Computed values

SG4 gives zinc blende aluminum arsenide ((001) plane strained biaxially by -0.75%) a strain energy of 0.884 meV atom⁻¹ and a direction-averaged in-plane stress σip (positive for tension) of -0.810 GPa.